Computed values

1. 3C-CSi (space group No. 216): GGA-PBEsol K0 222 GPa [experiment: bulk modulus = 224 GPa (β (cubic))]
2. Ti2MoPtSi4 (titanium molybdenum platinum silicide) (space group No. 6): WC near-Fermi-level density of states (DOS, window half-width ≈ 0.2 eV) 0.662 states/eV per atom
3. Al2NP (space group P-6m2), at 4 GPa: PBE+D3(BJ) ΔV/V -5.528 %
4. Hf2SnSiO8 (space group Pmmm): SevenNet-0 (machine-learned potential) (remark: without LO-TO splitting) top zone-centre optical mode 820 cm^-1